Calculated properties

We ran r2SCAN+rVV10 on Cu4MoWSe8 in I-4m2 and found that its E_mix (ref. Cu₂MoSe₄ and Cu₂WSe₄, both P-42m) is 0.076 meV/atom.